## monoclinic Mn2CrVTe4 (C2/c)
r2SCAN results
remark: the magnetic order is undecided
total magnetic moment per atom: 0.12 Bohr magnetons per atom

## orthorhombic NaTlSn2 (C2221)
r2SCAN results
crystallographic density D_x: 6.15 g cm⁻³
formation energy ΔE_cp relative to the most competing phases: 44 meV atom⁻¹
cohesive energy: 2.52 eV atom⁻¹
total DOS at the Fermi energy: 0.08 per eV per atom